TlAlO2 in R32 by DD-RSH-CAM with spin-orbit coupling -> theoretical minimum direct energy gap less the fundamental gap with the dielectric-dependent range-separated hybrid DD-RSH-CAM 0.34 eV
W₂AlSi₃ in P4mm, no. 99, (110) surface plane by r2SCAN -> surface formation energy 2.35 J m⁻²
Ni₅SiBi in Cmcm, no. 63 by LDA -> E_f -0.31 eV atom⁻¹
Y3PdCu in R3 by r2SCAN (remark: the magnetic order is undecided) -> magnetic moment per atom 0.06 μ_B/atom
AcAsS in Pnma, no. 62 by r2SCAN -> E_f -1.88 eV atom⁻¹
Cd15Zn16AlPTe31 in Cm, (11-1) surface by r2SCAN -> surface formation energy 0.28 J m⁻²
NiCu₄₄Ge₅ in Pmm2, no. 25 by PBEsol -> crystallographic density Dx 9.12 g/cm^3, formation energy with respect to competing phases 38 meV/atom, total DOS at the Fermi energy 0.32 per eV per atom
ThZr₅GeN₂Te in Pmmn, no. 59 by r2SCAN -> magnetic moment per atom 0.00 μ_B/atom
Sc2HgB3 in P-3m1 by r2SCAN+rVV10 -> atomic volume 12.8 Å³/atom
AgCrP₂S₆ in P2/c, no. 13 by r2SCAN+rVV10 -> crystallographic density Dx 3.39 g/cm^3, formation energy with respect to competing phases -29 meV/atom, cohesive energy (E_coh) 3.75 eV atom⁻¹
CdS in P6₃/mmc, no. 194 by r2SCAN+rVV10 -> bulk modulus B 85 GPa; vs experiment: CdS (P63mc): bulk modulus 62 GPa
Ba₃SbBO₃ in P6₃/mmc, no. 194 by an estimate of Ce³⁺'s light (r2SCAN+U ΔSCF and a learned potential's force constants, scaled to measurement) -> estimated photon energy of 5d → 4f emission from trivalent cerium 2.46 eV
NaLa₃GeS₃ in I4₁32, no. 214 by r2SCAN -> magnetic moment per atom 0.00 μ_B/atom
La₃As₅O₁₂ in R3, no. 146 by HSE06 -> theoretical direct band gap 4.69 eV, bandgap calculated with spin–orbit coupling (SOC) 4.69 eV, crystallographic density Dx 4.88 g/cm^3, formation energy with respect to competing phases 59 meV/atom
Nb₂MoO₆(SO₄)₂ in P1̄, no. 2 by r2SCAN+rVV10 -> bulk modulus B 41 GPa
Bi₁₂RhTa₂ReO₂₈ in P1, no. 1, (011) surface plane by r2SCAN (remark: may be polar) -> surface formation energy 0.61 J m⁻²
Cu₂NiGe in P3̄m1, no. 164, (0001) surface plane by r2SCAN -> WF 4.81 eV
Sr₂AuO₃ in C2/m, no. 12 by r2SCAN -> atomic volume 16.2 Å³/atom
CaYNiGa₃ in I4̄m2, no. 119 by RPA on RPBE's orbitals, for r2SCAN's lowest face -> surface energy γ (RPA) 0.64 J m⁻²
NbWC in P4/nmm by r2SCAN -> bulk modulus B 288 GPa
CdI2-type CoO₂ by r2SCAN+U -> crystallographic density Dx 4.80 g/cm^3
rhombohedral perovskite BiAlO₃, (011̄2) surface plane by r2SCAN+rVV10 -> surface formation energy 1.11 J m⁻²
Nd₂MgPd₂ in P4/mbm, no. 127 by r2SCAN (remark: 4f levels left out) -> theoretical E_gap 0.00 eV
Zr₂TeO₆ in P2₁/c, no. 14 by r2SCAN -> crystallographic density Dx 5.88 g/cm^3, formation energy with respect to competing phases 39 meV/atom, cohesive energy (E_coh) 6.23 eV atom⁻¹
Tb₂Sc₂SnSiO in C2/m, no. 12 by r2SCAN (remark: 4f levels left out) -> theoretical E_gap 0.00 eV
TiGe3Si8N16 in Pm, (10-1) surface by r2SCAN -> surface formation energy 1.85 J m⁻²
NaAgAl₂F₈ in Amm2, no. 38 by HSE06 -> magnetic moment per atom 0.00 μ_B/atom
K₂Na₂TlHg₂VS₈ in P2, no. 3 by r2SCAN+rVV10 -> magnetic moment per atom 0.00 μ_B/atom
ordered Ba₀.₇₅Sr₀.₂₅Te₀.₅Se₀.₅ in R3̄m, no. 166 by QSGW with the vertex -> Eg (QSGW with vertex corrections) 3.17 eV, lowest direct QP bandgap (QSGW incl. vertex correction) 3.57 eV
BeZnGe₂As₄ in I4̄, no. 82, (100) surface plane by r2SCAN -> surface formation energy 1.07 J m⁻²
ZnWN₂ in R3m, no. 160 by r2SCAN -> E_f -0.43 eV atom⁻¹
La₄O₄TeS in P3̄m1, no. 164 by HSE06 -> magnetic moment per atom 0.00 μ_B/atom